Relaxed structures from a DFT study of As on Al's site at the As core of the perfect 60° dislocation in AlAs (F-43m)

They can include metastable forms and reference structures, such as a clean host or a free molecule. Learned potentials proposed many of the starting structures, and made any amorphous part.

The defect in the dipole's cell (Al287As289, charge +1, net moment 1 μB), relaxed in r2SCAN:
576
Lattice="18.933 -19.7561 -0.9002 22.6942 19.7561 0.4501 0 0 16.0645" pbc="T T T"
As 24.822 -0.434 -0.269
As 23.027 -3.706 -0.012
Al 18.336 -2.873 -0.013
Al 25.335 -2.866 -0.012
Al 23.196 -6.171 0.123
As 16.087 -3.732 0.097
As 30.36 -3.425 0.148
As 20.661 -16.876 0.212
Al 23.028 -16.034 0.202
As 23.201 -13.566 0.228
Al 25.556 -12.766 0.233
As 25.62 -10.275 0.212
Al 20.942 -9.457 0.215
Al 27.961 -9.437 0.242
As 20.887 -6.993 0.153
As 27.975 -6.917 0.176
Al 16.265 -6.188 0.237
Al 30.313 -5.991 0.236
Al 16.134 -16.056 0.271
As 16.289 -13.6 0.332
Al 18.593 -12.753 0.266
As 18.637 -10.294 0.269
As 11.104 -0.638 0.348
Al 14.069 -9.489 0.397
As 14.008 -7.057 0.409
Al 11.626 -3.016 0.409
Al 32.903 -2.762 0.447
As 11.781 -10.302 0.52
Al 9.462 -6.381 0.627
As 40.479 -0.439 0.613
Al 35.972 0.433 0.647
As 7.142 -7.06 0.734
As 9.457 -3.994 0.75
As 33.579 -0.364 0.706
As 36.521 2.853 0.786
Al 5.166 -2.845 0.889
Al 34.488 7.041 0.906
Al 32.187 3.947 0.953
As 32.169 6.348 1.008
As 5.734 -0.424 1.083
Al 1.219 0.446 1.053
Al 8.153 0.357 1.073
As 8.815 2.772 1.114
As 29.924 3.117 1.066
Al 29.844 10.283 1.111
Al 11.282 3.508 1.169
As 11.316 6.04 1.207
Al 27.58 7.082 1.177
As 13.672 9.46 1.234
As 27.542 9.505 1.203
As 25.326 6.188 1.296
Al 13.658 6.943 1.283
As 20.681 9.446 1.327
Al 16.021 10.278 1.304
Al 22.99 10.29 1.299
As 23.049 12.748 1.332
As 16.091 12.764 1.309
Al 25.355 13.608 1.29
As 16.237 2.841 1.415
Al 18.557 3.686 1.449
Al 25.457 3.743 1.355
As 18.407 6.151 1.362
Al 20.72 6.984 1.354
Al 18.452 13.568 1.35
As 18.658 16.032 1.412
As 25.54 16.063 1.375
Al 21.035 16.883 1.417
As 14.396 -0.551 1.488
As 23.214 2.858 1.454
Al 16.665 0.4 1.643
As 21.358 -0.441 1.715
As 28.266 -0.366 1.727
Al 23.623 0.423 1.699
As 19.524 -3.718 2.011
As 26.624 -3.653 2.038
Al 21.805 -2.879 1.968
Al 30.255 0.921 2.001
As 24.405 -6.975 2.145
Al 14.922 -2.948 2.111
Al 28.969 -2.763 2.089
Al 19.547 -16.037 2.227
Al 22.05 -12.741 2.238
As 22.108 -10.273 2.225
Al 24.436 -9.453 2.212
As 17.43 -7.021 2.234
Al 19.711 -6.175 2.155
Al 26.732 -6.134 2.163
As 17.217 -16.905 2.267
As 19.724 -13.577 2.267
As 29.122 -10.319 2.267
Al 17.494 -9.471 2.281
As 31.484 -6.888 2.271
Al 15.191 -12.747 2.353
As 15.206 -10.307 2.387
Al 12.86 -6.27 2.435
Al 33.867 -6.137 2.412
As 12.728 -3.84 2.416
Al 10.631 -9.535 2.549
As 34.036 -3.656 2.463
Al 36.474 -2.869 2.524
As 10.602 -7.129 2.615
As 37.028 -0.444 2.645
Al 39.403 0.42 2.63
Al 6.061 -6.209 2.764
Al 8.474 -3.09 2.793
Al 32.657 0.695 2.753
Al 35.517 3.782 2.813
As 6.159 -3.769 2.871
As 33.225 3.064 2.933
As 35.591 6.209 2.894
Al 31.031 7.109 3.038
As 9.062 -0.699 3.094
As 2.294 -0.41 3.058
Al 4.666 0.45 3.084
As 5.231 2.878 3.11
Al 7.654 3.646 3.128
Al 28.774 3.908 3.102
As 7.779 6.132 3.149
As 30.997 9.518 3.099
As 12.605 2.837 3.219
As 28.739 6.316 3.167
Al 10.149 6.913 3.208
Al 12.508 10.337 3.226
Al 26.415 10.319 3.227
As 14.875 6.135 3.316
Al 24.174 7.012 3.309
As 17.192 9.445 3.32
As 24.129 9.463 3.299
Al 19.524 10.27 3.336
As 26.45 12.759 3.281
Al 21.925 13.579 3.349
As 26.606 2.907 3.365
Al 14.999 3.655 3.384
Al 22.047 3.704 3.45
As 21.889 6.16 3.366
Al 17.214 6.969 3.358
As 19.594 12.736 3.355
As 22.133 16.038 3.416
Al 24.47 16.914 3.395
As 13.278 0.361 3.513
As 19.763 2.857 3.479
As 17.885 -0.45 3.685
As 24.823 -0.433 3.747
Al 20.159 0.412 3.684
Al 27.048 0.495 3.689
As 23.027 -3.707 4.004
Al 18.344 -2.885 4
Al 25.336 -2.866 4.004
Al 23.195 -6.171 4.139
As 16.109 -3.775 4.117
As 20.66 -16.874 4.228
Al 23.028 -16.033 4.223
As 23.2 -13.566 4.246
As 25.619 -10.276 4.229
Al 20.941 -9.458 4.232
As 20.887 -6.994 4.17
As 27.974 -6.918 4.192
Al 16.277 -6.22 4.247
As 30.359 -3.425 4.164
Al 16.133 -16.056 4.288
As 16.288 -13.6 4.348
Al 18.592 -12.754 4.282
Al 25.556 -12.767 4.254
As 18.637 -10.295 4.285
Al 27.961 -9.438 4.26
Al 30.312 -5.992 4.252
Al 14.069 -9.498 4.409
As 14.012 -7.068 4.42
As 11.183 -0.561 4.386
As 11.78 -10.306 4.535
Al 11.667 -3.014 4.461
Al 32.902 -2.762 4.463
Al 9.473 -6.359 4.647
As 40.479 -0.439 4.63
As 33.578 -0.364 4.722
Al 35.971 0.433 4.664
As 7.153 -7.046 4.752
As 9.475 -3.961 4.776
As 36.52 2.853 4.802
Al 5.171 -2.849 4.9
Al 34.487 7.037 4.922
Al 32.186 3.946 4.968
As 32.168 6.346 5.024
As 5.75 -0.429 5.086
Al 1.219 0.447 5.072
Al 8.162 0.359 5.086
As 8.829 2.77 5.141
As 29.923 3.115 5.082
Al 29.85 10.293 5.127
As 11.325 6.013 5.231
Al 27.583 7.086 5.192
As 27.547 9.51 5.219
Al 11.317 3.469 5.267
As 25.328 6.19 5.312
Al 13.66 6.938 5.309
As 20.681 9.446 5.343
As 13.672 9.456 5.252
Al 16.021 10.277 5.321
Al 22.99 10.29 5.314
As 23.05 12.749 5.346
As 16.09 12.763 5.325
Al 25.356 13.608 5.304
As 16.236 2.83 5.43
Al 25.458 3.745 5.371
As 18.406 6.149 5.378
Al 20.719 6.983 5.37
Al 18.451 13.567 5.366
As 18.658 16.032 5.428
As 25.542 16.063 5.386
Al 21.035 16.883 5.434
As 23.215 2.86 5.47
Al 18.554 3.684 5.462
As 14.511 -0.635 5.707
As 21.359 -0.44 5.732
As 28.265 -0.366 5.743
Al 16.707 0.39 5.667
Al 23.624 0.423 5.715
As 19.527 -3.719 6.03
Al 21.806 -2.878 5.984
Al 30.254 0.92 6.018
As 26.624 -3.653 6.054
Al 28.968 -2.763 6.105
Al 19.546 -16.037 6.244
As 22.107 -10.273 6.242
Al 24.436 -9.453 6.229
As 24.404 -6.975 6.161
Al 19.711 -6.177 6.173
Al 26.731 -6.134 6.179
Al 14.973 -3.027 6.153
As 17.216 -16.905 6.283
As 19.723 -13.577 6.284
Al 22.049 -12.741 6.256
As 29.123 -10.322 6.282
Al 17.495 -9.475 6.3
As 17.432 -7.026 6.258
As 31.484 -6.888 6.286
Al 15.19 -12.747 6.369
As 15.206 -10.308 6.404
Al 12.864 -6.291 6.448
Al 33.867 -6.137 6.428
As 12.755 -3.871 6.449
As 34.036 -3.656 6.479
Al 36.474 -2.869 6.54
Al 10.628 -9.54 6.563
As 10.6 -7.135 6.63
Al 39.403 0.42 6.646
As 37.028 -0.444 6.661
Al 6.053 -6.216 6.782
Al 8.446 -3.105 6.822
Al 32.656 0.695 6.77
Al 35.517 3.781 6.829
As 6.136 -3.781 6.888
As 33.224 3.063 6.949
As 35.59 6.208 6.91
As 9.031 -0.732 7.094
As 2.307 -0.41 7.07
Al 4.687 0.444 7.102
As 5.236 2.875 7.126
Al 28.774 3.907 7.118
Al 31.029 7.107 7.053
As 30.994 9.515 7.115
Al 7.66 3.64 7.155
As 7.782 6.128 7.166
As 28.737 6.315 7.183
Al 10.155 6.908 7.228
Al 12.508 10.336 7.242
Al 26.413 10.316 7.242
As 12.661 2.729 7.281
As 14.883 6.13 7.334
Al 24.174 7.011 7.325
As 17.194 9.446 7.336
As 24.127 9.461 7.314
As 26.444 12.754 7.297
As 26.606 2.906 7.381
Al 14.991 3.646 7.403
As 21.889 6.16 7.382
Al 17.216 6.97 7.375
Al 19.526 10.271 7.352
As 19.596 12.738 7.371
Al 21.926 13.58 7.364
As 22.137 16.039 7.431
Al 24.475 16.915 7.409
Al 13.131 0.276 7.495
As 19.763 2.857 7.493
Al 22.046 3.705 7.464
As 17.902 -0.45 7.72
Al 20.169 0.414 7.709
Al 27.047 0.495 7.706
As 24.822 -0.433 7.764
As 23.028 -3.706 8.022
Al 18.354 -2.884 8.024
Al 25.336 -2.865 8.02
As 20.661 -16.875 8.244
Al 23.03 -16.036 8.238
As 25.619 -10.276 8.244
Al 20.94 -9.458 8.249
As 20.887 -6.994 8.188
As 27.974 -6.918 8.207
Al 23.195 -6.17 8.156
As 16.132 -3.796 8.171
As 30.359 -3.425 8.18
Al 16.133 -16.056 8.304
As 23.201 -13.567 8.261
Al 18.592 -12.754 8.3
Al 25.558 -12.768 8.269
As 18.636 -10.296 8.305
Al 27.961 -9.438 8.274
Al 16.284 -6.234 8.282
Al 30.312 -5.992 8.267
As 16.288 -13.601 8.364
Al 14.069 -9.501 8.428
As 14.014 -7.073 8.44
As 11.122 -0.649 8.391
Al 11.631 -3.031 8.469
Al 32.902 -2.762 8.479
As 11.779 -10.307 8.551
As 40.483 -0.439 8.644
Al 9.459 -6.38 8.664
As 33.578 -0.365 8.739
Al 35.971 0.432 8.68
As 7.14 -7.061 8.768
As 9.45 -3.994 8.791
As 36.52 2.852 8.819
Al 5.167 -2.843 8.921
Al 34.486 7.037 8.938
Al 32.185 3.946 8.985
As 32.167 6.346 9.04
As 5.761 -0.429 9.109
Al 8.198 0.345 9.099
Al 1.226 0.445 9.084
As 29.923 3.116 9.098
Al 29.843 10.282 9.144
As 8.853 2.763 9.153
As 11.33 6.013 9.248
Al 27.58 7.081 9.209
As 27.541 9.504 9.235
Al 11.352 3.469 9.263
As 25.326 6.188 9.328
Al 13.661 6.939 9.321
As 13.674 9.457 9.267
Al 16.022 10.278 9.337
Al 22.991 10.291 9.331
As 16.091 12.764 9.341
Al 25.355 13.608 9.321
As 16.247 2.844 9.449
Al 25.456 3.743 9.387
As 18.41 6.154 9.394
Al 20.721 6.986 9.387
As 20.683 9.448 9.359
As 23.049 12.749 9.363
Al 18.452 13.568 9.382
As 18.66 16.033 9.443
As 25.54 16.063 9.404
Al 21.037 16.883 9.448
As 23.214 2.859 9.486
Al 18.559 3.689 9.48
As 14.427 -0.534 9.578
Al 16.667 0.396 9.67
Al 23.627 0.424 9.734
As 21.365 -0.44 9.755
As 28.264 -0.366 9.76
Al 21.81 -2.878 10.005
Al 30.254 0.92 10.033
As 19.532 -3.717 10.055
As 26.623 -3.652 10.07
Al 14.922 -2.926 10.118
Al 28.968 -2.763 10.121
Al 24.435 -9.452 10.243
As 24.404 -6.974 10.177
Al 19.713 -6.175 10.192
Al 26.731 -6.133 10.194
As 17.216 -16.905 10.299
Al 19.546 -16.038 10.259
As 19.723 -13.577 10.301
Al 22.049 -12.741 10.27
As 22.107 -10.273 10.258
As 29.123 -10.319 10.296
Al 17.496 -9.478 10.323
As 17.437 -7.031 10.288
As 31.484 -6.887 10.302
Al 15.19 -12.749 10.387
As 15.207 -10.31 10.422
Al 33.868 -6.137 10.444
Al 12.865 -6.278 10.463
As 12.743 -3.857 10.458
As 34.037 -3.655 10.495
Al 10.63 -9.538 10.58
As 10.603 -7.134 10.646
Al 36.475 -2.868 10.556
As 37.03 -0.444 10.676
Al 39.405 0.42 10.661
Al 6.051 -6.216 10.799
Al 8.446 -3.102 10.836
Al 32.656 0.694 10.786
Al 35.516 3.781 10.845
As 6.135 -3.781 10.906
As 35.59 6.208 10.927
As 33.223 3.063 10.965
As 9.02 -0.727 11.132
As 2.305 -0.411 11.086
Al 4.684 0.442 11.114
As 5.239 2.873 11.14
Al 28.773 3.906 11.135
Al 31.03 7.107 11.069
As 30.995 9.514 11.132
Al 7.667 3.633 11.159
As 7.784 6.124 11.179
As 28.738 6.314 11.199
Al 10.155 6.912 11.236
As 12.66 2.737 11.3
As 14.883 6.135 11.349
Al 24.174 7.011 11.342
As 24.126 9.461 11.331
Al 12.509 10.337 11.256
Al 26.412 10.315 11.259
As 26.442 12.754 11.314
As 26.605 2.906 11.398
Al 14.987 3.651 11.416
As 21.89 6.161 11.398
Al 17.216 6.972 11.39
As 17.194 9.448 11.352
Al 19.526 10.272 11.368
As 19.596 12.738 11.387
Al 21.926 13.58 11.38
As 22.135 16.039 11.447
Al 24.472 16.915 11.426
Al 13.13 0.275 11.473
As 19.765 2.861 11.511
Al 22.047 3.705 11.482
As 17.884 -0.44 11.723
Al 20.156 0.416 11.721
Al 27.048 0.495 11.724
As 24.822 -0.433 11.783
As 23.029 -3.706 12.042
Al 18.337 -2.873 12.033
Al 25.337 -2.865 12.039
As 16.097 -3.748 12.143
Al 23.028 -16.036 12.247
As 20.888 -6.993 12.207
As 27.974 -6.915 12.222
Al 23.196 -6.17 12.174
As 30.36 -3.424 12.196
As 20.66 -16.876 12.258
Al 16.133 -16.056 12.321
As 23.2 -13.567 12.275
Al 18.592 -12.754 12.318
Al 25.557 -12.767 12.279
As 18.637 -10.296 12.326
As 25.619 -10.275 12.258
Al 20.941 -9.457 12.266
Al 27.96 -9.434 12.286
Al 16.269 -6.196 12.284
Al 30.312 -5.99 12.283
As 16.288 -13.6 12.382
Al 14.07 -9.496 12.443
As 11.122 -0.633 12.405
As 14.012 -7.068 12.453
Al 11.624 -3.014 12.478
Al 32.903 -2.762 12.495
As 11.781 -10.306 12.567
Al 9.46 -6.378 12.678
As 40.482 -0.439 12.66
Al 35.972 0.433 12.695
As 7.14 -7.061 12.784
As 9.451 -3.991 12.806
As 33.578 -0.364 12.754
As 36.52 2.853 12.835
Al 5.163 -2.843 12.936
Al 32.186 3.946 13.001
Al 34.487 7.038 12.954
As 5.748 -0.428 13.129
Al 8.18 0.346 13.125
Al 1.223 0.444 13.099
As 29.923 3.115 13.115
As 32.168 6.346 13.056
As 8.845 2.764 13.17
Al 27.58 7.081 13.225
Al 29.843 10.282 13.16
Al 11.339 3.483 13.262
As 11.325 6.024 13.261
As 25.326 6.187 13.345
Al 13.659 6.941 13.334
As 13.673 9.459 13.283
As 27.542 9.503 13.251
Al 22.99 10.291 13.347
Al 25.353 13.608 13.338
Al 25.456 3.742 13.404
As 18.41 6.156 13.41
Al 20.721 6.987 13.403
As 20.682 9.448 13.375
Al 16.022 10.279 13.352
As 23.048 12.749 13.379
As 16.091 12.765 13.357
Al 18.453 13.568 13.399
As 25.537 16.062 13.42
As 16.245 2.849 13.464
As 23.213 2.859 13.503
Al 18.558 3.692 13.496
As 18.66 16.033 13.46
Al 21.037 16.883 13.465
As 14.417 -0.523 13.591
Al 16.659 0.403 13.68
As 21.353 -0.438 13.769
As 28.266 -0.366 13.776
Al 23.62 0.423 13.75
Al 21.801 -2.876 14.019
As 19.52 -3.712 14.064
As 26.625 -3.653 14.087
Al 14.918 -2.913 14.124
Al 28.969 -2.763 14.137
Al 30.255 0.92 14.052
As 24.406 -6.976 14.194
Al 19.707 -6.17 14.206
Al 26.733 -6.134 14.211
As 17.217 -16.906 14.315
Al 19.548 -16.039 14.275
As 19.725 -13.58 14.316
Al 22.051 -12.742 14.285
As 22.109 -10.274 14.274
As 29.12 -10.31 14.31
Al 17.491 -9.462 14.336
Al 24.437 -9.454 14.259
As 17.424 -7.008 14.293
As 31.484 -6.885 14.318
Al 15.191 -12.744 14.404
As 15.205 -10.303 14.439
Al 12.864 -6.275 14.475
Al 33.868 -6.136 14.46
As 12.745 -3.856 14.462
As 34.037 -3.655 14.511
Al 10.631 -9.538 14.595
Al 36.474 -2.868 14.572
As 10.604 -7.134 14.66
As 37.029 -0.444 14.693
Al 39.404 0.419 14.677
Al 6.05 -6.218 14.813
Al 8.439 -3.108 14.848
Al 32.657 0.695 14.802
As 6.13 -3.783 14.922
Al 35.517 3.783 14.862
As 35.591 6.21 14.944
As 33.225 3.065 14.982
As 2.298 -0.411 15.105
Al 4.673 0.446 15.128
Al 31.03 7.107 15.086
As 30.996 9.515 15.147
As 8.999 -0.731 15.16
As 5.229 2.876 15.154
Al 7.65 3.644 15.162
Al 28.774 3.907 15.151
As 7.779 6.132 15.193
As 28.738 6.315 15.216
Al 10.147 6.926 15.243
As 12.642 2.761 15.303
As 24.126 9.46 15.347
Al 12.508 10.34 15.271
Al 26.411 10.315 15.275
As 26.441 12.753 15.33
Al 13.059 0.306 15.428
As 26.606 2.906 15.414
Al 14.983 3.652 15.428
As 14.88 6.135 15.364
As 21.888 6.159 15.414
Al 17.215 6.971 15.406
Al 24.173 7.01 15.358
As 17.193 9.447 15.368
Al 19.525 10.271 15.384
As 19.595 12.738 15.404
Al 21.926 13.58 15.397
Al 24.472 16.914 15.444
As 19.762 2.86 15.528
Al 22.046 3.704 15.499
As 22.135 16.039 15.465
As 17.871 -0.441 15.737
Al 20.149 0.415 15.739
Al 27.047 0.494 15.738
